{"formula": "Rb2LiRhBr6", "sg": "P-3m1, #164", "xc": "AM05", "remark": "doubtful: it includes the strain energy of another functional's geometry", "E_f [eV/atom]": -1.23}